GLLB-SC run on Pb3MgS4 (P3m1) finished: hole eff. mass (directional harmonic avg.) = 0.922 m0
HSE run on Mg2SeTe (P4/mmm), strained +3.38% in shear between [100] and [001] finished: calculated VBM–CBM gap = 1.26 eV